DFT results

DFT (PBEsol) predicts that the band of the C-C stretch of CH bonded to two C and Hf (mixed with the bend of CH bonded to two C and Hf; the highest in wavenumber of 4 such; one mode per cell) at the reacting site after the step O-H* + Hf(MeCp)2Me(OMe) → O-Hf(MeCp)2(OMe)* + CH4 on hydroxylated alpha-Al2O3 (0001) carrying 15.3 × 10¹⁴ bridging OH/cm² (1.4 nm² surface cell) (remark: the product may have lower forms) has an average length of the bonds undergoing the stretching vibration of 1.417 Å. DFT (PBEsol) gives the band of the symmetric C-H stretch of CH3 bonded to N (mixed with the C-H stretch of CH2 bonded to C and N; one mode per cell) at the reacting site after the step N-H* + Hf(NEtMe)4 → N-Hf(NEtMe)3* + HNEtMe on β-Si3N4(0001) with NH2 and NH coverages of 6.0 and 6.0 nm⁻² (1.5 nm² surface cell) (remark: the product may have lower forms) an average length of the bonds undergoing the stretching vibration of 1.114 Å. DFT (PBEsol) gives the band of the O-H stretch of weakly hydrogen-bonded OH bonded to Hf and Si (one mode per cell) at the reacting site after the step O-HfCl3* + N2H4 → O-HfCl2(NHNH2)* + HCl (earlier: HfCl4 binds at O-H and loses Cl as HCl) on α-cristobalite SiO2(101) surface with 4.9 single silanol groups per nm² (1.6 nm² surface cell) (remark: the product may have lower forms) an average length of the bonds undergoing the stretching vibration of 0.989 Å. DFT (PBEsol) gives the band of the antisymmetric C-H stretch of CH3 bonded to N (the higher in wavenumber of 2 such; 2 modes per cell) at the reacting site after the step N-H* + Hf(NEtMe)4 → N-Hf(NEtMe)3* + HNEtMe on (10-10) surface of AlN with one NH2 group bonded to each outermost aluminum and one hydrogen atom to each outermost nitrogen (0.9 nm² surface cell) (remark: the product may have lower forms) an average length of the bonds undergoing the stretching vibration of 1.105 Å.